amorphous SiO$_{2}$ with 4.1 OH/nm², reaction O-H* + AlEt3 → O-AlEt2* + C2H6 (AlEt3 = triethylaluminium), surface cell area 1.45 nm², p = 10 Pa by transition-state theory on rev-vdW-DF2//r2SCAN+rVV10 (remark: this method missed its lab check on sticking probabilities; one patch of a glass that a learned potential made; the slab has a lower form) => Arrhenius activation energy at 250 °C, relative to the adsorbed state 0.08 eV, log10[k(250 °C)/s⁻¹] for the adsorbed precursor state reacting 12.6, log10 of the backward rate constant (s⁻¹) at 250 °C -5.9, log10 of the reaction probability at 250 °C 0.0